Calculations on a Ga antisite on the P site in 3C-gallium monophosphide (charge -2, atom: P with 4 Ga at 2.33 to 2.39 Å, 3.9 Å from the defect) with PBEsol ΔSCF on r²SCAN geometries (remark: such values missed their lab check, which had only other elements; one k-point can split like atoms by about 0.3 eV) yield a P 2p core-level shift relative to the perfect crystal of -0.63 eV. With r²SCAN ΔSCF, we obtain for Al on Ge's site next to P on Ge's site in α-quartz GeO2 (P3121) (charge 0, atom: P with 4 O at 1.50 to 1.56 Å, part of the defect) (remark: such values missed their lab check, which had only other elements) a P 2p core-level binding energy shift relative to substitutional P on the Ge site in charge state +1 of -0.88 eV, a P 2p BE shift due to initial-state effects, relative to the P-on-Ge defect at q = +1 of -0.94 eV and a final-state contribution to the P 2p core-level shift relative to P on the Ge site in charge state +1 of 0.06 eV.